formula	system	functional	remark	result
Si-H cleavage reaction between the HF2⁻ anion and SiGe in aqueous media (cluster model: Si(GeH3)F2-H)	extra explicit waters: 3, etchant: 1 M, mechanism: associative	ωB97M-V/SMD//B3LYP-D4	this method missed its lab check	Δ‡G at 25 °C (greatest increase from the reactants or any preceding local minimum) 28.7 kJ mol⁻¹; decadic logarithm of the Eyring–Polanyi rate per bond in s⁻¹ at 25 °C with etchant at 1 mol dm⁻³ 7.8; decimal logarithm of the second-order Eyring rate coefficient per bond in dm³ mol⁻¹ s⁻¹ at 25 °C and infinite dilution 8.2
reaction of liquid water with Si(GeH3)(SiH3)(OH)-H (a cluster model of SiGe) that breaks the Si-H bond	3 additional explicit water molecules, pure water, direct pathway without an adduct	r²SCAN-D4/SMD//B3LYP-D4	this method missed its lab check	Δ‡G at 25 °C (greatest increase from the reactants or any preceding local minimum) 86.8 kJ mol⁻¹; log10 of the Eyring rate constant per bond (s⁻¹) in pure water at 25 °C -2.4
the aqueous cleavage of the Ge-S bond of Ge(OH)3-SGeH3 (a cluster model of sulfur-passivated germanium) by HCl	3 further explicit waters, etchant at 1 mol/L, its parts already together, associative path	PBE0-D3(BJ)/SMD//B3LYP-D4	this method missed its lab check	Δ‡G at 25 °C (greatest increase from the reactants or any preceding local minimum) 73.4 kJ mol⁻¹; log10 k (Eyring, per bond, k in s⁻¹, 25 °C, 1 M preassociated etchant) -0.1
Si–N bond cleavage in Si(OH)3-NHSi(CH3)3 (a cluster model of SiCN) by HF2⁻ in aqueous solution	extra explicit waters: 3, etchant: 1 M, mechanism: associative	PBE0-D3(BJ)/SMD//B3LYP-D4	this method missed its lab check; ωB97M-V's Si-N barriers are far below those from measured etch rates	Δ‡G at 25 °C (greatest increase from the reactants or any preceding local minimum) 49.2 kJ mol⁻¹; decadic logarithm of the Eyring–Polanyi rate per bond in s⁻¹ at 25 °C with etchant at 1 mol dm⁻³ 4.2
aqueous Si-O hydrolysis of low-k OSG (cluster model Si(CH3)2F-OSiH3)	associative route in pure H₂O, 3 explicit waters in addition to the reactants	DLPNO-CCSD(T)/CBS//B3LYP-D4 plus ωB97M-V/SMD solvation	this method missed its lab check; a lower path may exist	Δ‡G at 25 °C (greatest increase from the reactants or any preceding local minimum) 121.1 kJ mol⁻¹; log10 of the Eyring rate constant per bond (s⁻¹) in pure water at 25 °C -8.4
H3O⁺-assisted cleavage of the Ga–N bond by HF in water for the Ga(OH)2(H2O)-NHGa(OH)2(H2O) cluster model of GaN	3 extra explicit H2O, [preassociated etchant] = 1 M, via initial coordination of the entering group to the metal	PBE0-D3(BJ)/SMD//B3LYP-D4	this method missed its lab check; the metal has fewer neighbors than in many solids, so may react far more easily than its film; the metal may hold too few waters; ωB97M-V's barriers on metals are below measured ones; forms with a further bridge, which can be much lower, were left out	Δ‡G at 25 °C (greatest increase from the reactants or any preceding local minimum) 73.3 kJ mol⁻¹; log10 k (Eyring, per bond, k in s⁻¹, 25 °C, 1 M preassociated etchant) -0.1
Si-N bond scission by aqueous HF in Si(NH2)3-NHSi(NH2)3 (a model cluster for Si3N4)	extra explicit waters: 3, etchant: 1 M, mechanism: associative	PBE0-D3(BJ)/SMD//B3LYP-D4	this method missed its lab check; probably overstates the barrier, as another protonated group would leave first; ωB97M-V's Si-N barriers are far below those from measured etch rates	Δ‡G at 25 °C (greatest increase from the reactants or any preceding local minimum) 50.7 kJ mol⁻¹; decadic logarithm of the Eyring–Polanyi rate per bond in s⁻¹ at 25 °C with etchant at 1 mol dm⁻³ 3.9
aqueous-phase oxidation by peroxyacetic acid of the Si-Si bond in silicon modeled as a SiF3-SiH3 cluster	stepwise oxidation mechanism, 3 additional explicit waters, etchant concentration 1 mol/L	ωB97M-V/SMD//B3LYP-D4	this method missed its lab check	Δ‡G at 25 °C (greatest increase from the reactants or any preceding local minimum) 52.5 kJ mol⁻¹; decadic logarithm of the Eyring–Polanyi rate per bond in s⁻¹ at 25 °C with etchant at 1 mol dm⁻³ 3.6; decimal logarithm of the second-order Eyring rate coefficient per bond in dm³ mol⁻¹ s⁻¹ at 25 °C and infinite dilution 3.6